Simulation summary

Calculations on ScInGa<sub>2</sub>Se<sub>6</sub> [P-3m1] with GGA-PBE yield an E<sub>f</sub> of -0.72 eV/atom.
Calculations on TiBNP [P-6m2] with MACE-MPA-0 (machine-learned potential) (remark: doubtful: it includes the strain energy of another functional's geometry) yield an E<sub>f</sub> of -0.65 eV/atom.
With GGA-PBEsol, we obtain for PbHgS<sub>2</sub> [P-4m2] an E<sub>f</sub> of -0.20 eV/atom.
With r²SCAN, we obtain for Ir8GeSi7 [Cm] (remark: doubtful: it includes the strain energy of another functional's geometry) an E<sub>f</sub> of -0.68 eV/atom.
With DFT-LDA, we obtain for Cs<sub>3</sub>Cl<sub>2</sub>I [P-6m2] (remark: doubtful: it includes the strain energy of another functional's geometry) an E<sub>f</sub> of -2.00 eV/atom.
Calculations on Cd<sub>3</sub>Hf<sub>2</sub>SnO<sub>9</sub> [P3m1] with r²SCAN (remark: doubtful: it includes the strain energy of another functional's geometry) yield an E<sub>f</sub> of -2.23 eV/atom.
Calculations on YSc<sub>2</sub>In<sub>2</sub>N<sub>5</sub> [Immm] with SevenNet-0 (machine-learned potential) yield an E<sub>f</sub> of -1.04 eV/atom.
With r²SCAN+rVV10, we obtain for ReSTe [R3m] (remark: doubtful: it includes the strain energy of another functional's geometry) an E<sub>f</sub> of -0.07 eV/atom.
With DFT-LDA, we obtain for Hf2P3I3 [Pm] (remark: doubtful: it includes the strain energy of another functional's geometry) an E<sub>f</sub> of -0.65 eV/atom.
With GGA-PBEsol, we obtain for Zr<sub>2</sub>SnMoSe<sub>8</sub> [P2/m] (remark: doubtful: it includes the strain energy of another functional's geometry) an E<sub>f</sub> of -0.80 eV/atom.
With LAK, we obtain for Ge<sub>3</sub>Si [P3m1] (remark: doubtful: it includes the strain energy of another functional's geometry) an E<sub>f</sub> of 0.05 eV/atom.
Calculations on TaNb2P3 [Cm] (Cm order with 25% unlike pairs) with PET-OMat-S (machine-learned potential) yield an E<sub>f</sub> of -0.96 eV/atom.
With GGA-PBE, we obtain for RbScTi<sub>2</sub>O<sub>6</sub> [I-42m] an E<sub>f</sub> of -2.97 eV/atom.
With DFT-LDA, we obtain for Hg<sub>7</sub>S<sub>6</sub>Se [R3m] an E<sub>f</sub> of -0.26 eV/atom.
With SevenNet-l3i5 (machine-learned potential), we obtain for caustic soda (NaOH) [Pbcm] an E<sub>f</sub> of -1.31 eV/atom. In experiments on NaOH (Cmcm), the formation enthalpy is -425.93 kJ/mol (298 K).
Calculations on Au<sub>2</sub>In [P6<sub>3</sub>/mmc] with GGA-PBEsol yield an E<sub>f</sub> of -0.11 eV/atom.